Crystal & Symmetry & Functional & Result \\
\hline
SnInNb$_{2}$ & Imm2 & DFT (r2SCAN) & magnetic moment 0.0 μB per atom \\
Os$_{2}$RuO$_{6}$ & Pbcn & PBEsol+DMFT at 600 K, paramagnetic & mass enhancement by DMFT 1.09; electronic heat capacity coefficient γ by DMFT, per formula unit 9.8 mJ/(mol K²); largest instantaneous local moment along one axis by DMFT 1.36 μB; paramagnet's largest lasting local moment along one axis by DMFT 0.18 μB; paramagnet's gap by DMFT 0.0 eV \\
V$_{4}$Nb$_{2}$O$_{9}$ & Cc & DFT (r2SCAN) & volume 11 Å³ per atom \\
PdRb$_{3}$O$_{2}$ & P4$_{1}$2$_{1}$2 & r2SCANh & band gap by r2SCANh 1.22 eV; excess of the least direct gap over the band gap by r2SCANh 0.10 eV \\
Pd$_{8}$Te & I4/mmm & DFT (r2SCAN) & shear modulus 30 GPa; Young's modulus 86 GPa \\
HfMoRu & Cmcm & DFT (r2SCAN) & formation energy -0.3 eV per atom \\
SrCuIn5 & P4/nmm & DFT (r2SCAN) & formation energy -0.2 eV per atom \\
Ta$_{2}$AuCuSe$_{5}$ & P2/m & r2SCAN+rVV10 & formation energy -0.5 eV per atom \\